Calculated properties

We ran DFT-PBEsol on an ultrathin sheet of MoS$_2$ and found that its E$_{vac}$ − E$_{CBM}$ is 4.12 eV.
When an ultrathin sheet of SnO$_2$ is calculated with DFT-PBEsol, the E$_{vac}$ − E$_{CBM}$ is 5.66 eV.